PET-OMAD-S (machine-learned potential) predicts that cubic ordered Nb$_3$Te$_{0.5}$S$_{0.5}$ (space group F4$_1$32) (SL with (m, n) = (2, 2)) has an incompressibility of 167 GPa.
PET-OMat-S (machine-learned potential) gives orthorhombic ordered Y$_2$Al$_{0.5}$Ga$_{0.5}$Sn$_2$ (space group Pmmm) (SL with (m, n) = (1, 1)) an average volume per atom of 25.7 Å³ per atom.
v2-sregTM predicts that Heusler Co$_2$TiSi has a net spin moment of 0.50 μB per atom. Measurements on it find a saturation moment per atom of 0.49 μB (L2_1).
HSE12s gives NpGa2 (space group P6/mmm) a computed energy band gap of 0.00 eV.
SevenNet-0 (machine-learned potential) predicts that C15 Co$_2$Nb has an enthalpy of formation of -0.18 eV per atom. As measured, it has a formation enthalpy of -13.7 kcal/mol (298 K).
LDA predicts that trigonal PdTeSe (space group P-3m1) (SL with (m, n) = (2, 2)) has an average DOS within approximately ±0.4 eV of the Fermi level of 0.441 states/eV per atom.
HISS+SOC gives monoclinic Sc$_2$SeSF$_2$ (space group P2$_1$/m) (SL with (m, n) = (4, 4)) an effective mass of electrons of 0.44 m_e.
r2SCAN-L predicts that Ni5CuIn2 (space group R-3m) (remark: doubtful: it includes the strain energy of another functional's geometry) has an enthalpy of formation of -0.03 eV per atom.